r²SCAN+rVV10 gives sodium copper tin selenide (Na3CuSnSe4) (No. 14) an electron band mass of 0.27 m0. r2SCAN gives MgTi2Ta (P4/mmm) a CIE L* of 79, an a* of 2, a yellowness (b*) of 6 and a metric chroma C*ab of 6. r2SCAN predicts that hafnium iron phosphide (Hf2Fe12P7) (No. 174) has a mass density of 8.48 g/cm³. r2SCAN predicts that silver selenide (Ag8Se) (No. 139) has an average atomic basin volume of silver from Bader analysis of 17.4 Å³ and an average atomic basin volume of selenium from Bader analysis of 21.3 Å³. r2SCAN gives hafnium zirconium tantalum nitride (Hf2Zr3TaN6) (No. 12) an ε1 at 633 nm of -18 and an ε2 at 633 nm of 3.5. r²SCAN+rVV10 gives C12H12BrIO2 (No. 2) a calculated minimum vertical band gap in the presence of SOC of 3.50 eV. r²SCAN+U gives copper nickel oxide (Cu3NiO6) (No. 65) a n(Cu 3d) per atom summed over filled states of 8.9, an occupied Cu 3d band center relative to the Fermi level of -3.70 eV, a n(Ni 3d) per atom summed over filled states of 8.1, an occupied Ni 3d band center relative to the Fermi level of -3.70 eV, a n(O 2p) per atom summed over filled states of 5.0 and an occupied O 2p band center relative to the Fermi level of -3.61 eV. r2SCAN predicts that yttrium rhodium copper silicide (YRhCuSi2) (No. 119) has a ρλ figure of merit along the worst transport axis of 14.0 ×10⁻¹⁶ Ω m². r²SCAN+rVV10 gives Rb2Nb3Br9 (C2/m) an average atomic basin volume of rubidium from Bader analysis of 28.6 Å³, an average atomic basin volume of niobium from Bader analysis of 14.8 Å³ and an average atomic basin volume of bromine from Bader analysis of 34.8 Å³. r²SCAN+U gives lanthanum cobalt platinum oxide (La2CoPtO6) (No. 148) an average partial charge on lanthanum by Bader partitioning of 2.16 e, an average partial charge on cobalt by Bader partitioning of 1.43 e, an average partial charge on platinum by Bader partitioning of 1.52 e and an average partial charge on oxygen by Bader partitioning of -1.21 e. r²SCAN+rVV10 gives In3GaSb4 (I-42m) a shear modulus of 24.9 GPa, an elastic modulus (E) of 63.7 GPa, a ν of 0.28, a mass density of 5.67 g/cm³, a B of 48.1 GPa and a universal elastic anisotropy (AU) of 0.55. r2SCAN predicts that La3Pd3Ge8 (C2/m) has an Im ε_inter at ħω = 0.5 eV of 82, an Im ε_inter at ħω = 0.75 eV of 46, an Im ε_inter at ħω = 1 eV of 35, an Im ε_inter at ħω = 1.25 eV of 26, an Im ε_inter at ħω = 1.5 eV of 23 and an Im ε_inter at ħω = 2 eV of 22. r2SCAN predicts that MoSb2Se (P21/c) has a NN Mo–Se separation of 2.49 Å, a NN Mo–Sb separation of 2.83 Å and a nearest-neighbour Sb–Sb distance of 2.87 Å. r2SCAN predicts that ordered Hf0.5Ti1.5Cu (No. 99) has a shear modulus of 59.3 GPa, an elastic modulus (E) of 155 GPa, a ν of 0.30, a mass density of 7.76 g/cm³, a B of 131 GPa and a universal elastic anisotropy (AU) of 0.56. r²SCAN shifted to the HSE06 gap gives La3BS6 (Cmc21) a long-wavelength refractive index of 2.41, a clamped-ion dielectric permittivity ε(∞) of 5.80, a 589 nm refractive index of 2.55, an optical birefringence (λ → ∞) of 0.066, a Δn at 589 nm of 0.089 and an Abbe number Vd of 13. r2SCAN predicts that scandium indium antimonide (Sc5In2Sb) (No. 140) has a n(Sc 3d) per atom summed over filled states of 1.8, an occupied Sc 3d band center relative to the Fermi level of -1.36 eV, a n(In 5s) per atom summed over filled states of 1.2, an occupied In 5s band center relative to the Fermi level of -5.90 eV, a n(In 5p) per atom summed over filled states of 2.7 and an occupied In 5p band center relative to the Fermi level of -2.00 eV.